Formula  Case  Theory  Remark  Result
gas-phase reaction Ir(iPr-amd)(chd) + H2 → IrH(chd) + HiPr-amd  chd: 1,3-cyclohexadiene, iPr-amd: N,N'-diisopropylacetamidinato  r2SCAN-D4//PBE0-D3(BJ)  not checked against measurements  ΔH(298 K) of reaction 151.1 kJ/mol
addition CrO2Cl2(g) + H2O(g) → CrO(OH)2Cl2(g)  -  r2SCAN-D4//ωB97X-D3(BJ)  not checked against measurements  molar reaction enthalpy Δ_rH at T = 298 K 61.2 kJ/mol
gas-phase reaction Sn(OMe)2 → SnH(OMe) + HCHO  -  r2SCAN-D4//PBE0-D3(BJ)  not checked against measurements  ΔH(298 K) of reaction 184.6 kJ/mol
gas-phase reaction Ga(OtBu)3 + HF → GaF(OtBu)2 + tBuOH  -  ωB97M(2)//PBE0-D3(BJ)  not checked against measurements  ΔH(298 K) of reaction -17.4 kJ/mol
gas-phase reaction CHCCHCHCCH → CHCCCCCH + H2  -  r2SCAN-D4//PBE0-D3(BJ)  not checked against measurements  enthalpy change for the reaction at 298 K 149.6 kJ/mol
gas-phase reaction CH2CHNCH2 → CH2CH + CH2N  -  ωB97M-V//PBE0-D3(BJ)  not checked against measurements  enthalpy change for the reaction at 298 K 366.1 kJ/mol
the gas-phase reaction Nb(N(CH3)2)5 → Nb(CH3NCH2)(N(CH3)2)3 + HN(CH3)2  -  optB88-vdW//PBE0-D3(BJ)  not checked against measurements  enthalpy change for the reaction at 298 K 88.4 kJ/mol
the gas-phase reaction SbH2Br → SbH + HBr  -  ωB97M(2)//PBE0-D3(BJ)  not checked against measurements  ΔH(298 K) of reaction 164.6 kJ/mol
gas-phase reaction SiMe3(OiPr) → SiHMe3 + Me2CO  -  CCSD(T)//PBE0-D3(BJ)  not checked against measurements  ΔH(298 K) of reaction 157.5 kJ/mol
the gas-phase reaction Hf(CH3)2Cp2 + SiH3NHSiH3 → Hf(N(SiH3)2)(CH3)2Cp + CpH  second reactant: a molecular model of an imide bridge; surface modeled: silicon nitride  ωB97M-V//ωB97X-D3(BJ)  not checked against measurements  molar reaction enthalpy Δ_rH at T = 298 K 66.0 kJ/mol; ΔG_r at 1 bar and 100 °C 58.1 kJ/mol; ΔG_r at 1 bar and 200 °C 56.6 kJ/mol; ΔG_r at 1 bar and 300 °C 55.1 kJ/mol; ΔG_r at 1 bar and 400 °C 53.8 kJ/mol
gas-phase reaction Hf(OMe)3(OEt) → Hf(OH)(OMe)3 + C2H4  -  ωB97M(2)//PBE0-D3(BJ)  not checked against measurements  ΔH(298 K) of reaction 64.2 kJ/mol
gas-phase reaction Ba(NMe2)2 → BaH(NMe2) + MeN=CH2  -  PBE0-D3(BJ)  not checked against measurements  ΔH(298 K) of reaction 181.2 kJ/mol; ΔS(298 K, 1 bar) for the reaction 169 J/(mol K)
the gas-phase reaction Zn(nBu)Cl → ZnHCl + C4H8  C4H8: 1-butene  r2SCAN-D4//PBE0-D3(BJ)  not checked against measurements  ΔH(298 K) of reaction 104.0 kJ/mol
gas-phase reaction InMe2Cl + HF → InMe2F + HCl  -  CCSD(T)//PBE0-D3(BJ)  not checked against measurements  ΔH(298 K) of reaction 50.6 kJ/mol
gas-phase reaction SiI3CH3 → SiI2CH3 + I  -  CCSD(T)//PBE0-D3(BJ)  -  enthalpy change for the reaction at 298 K 294.4 kJ/mol
gas-phase protolysis WH2Cp2 + CH3OH → WH(CH3O)Cp2 + H2  -  PBE0-D3(BJ)//ωB97X-D3(BJ)  the same calculation in ωB97M-V missed its lab check on transition metals' reaction enthalpies  molar reaction enthalpy Δ_rH at T = 298 K 20.9 kJ/mol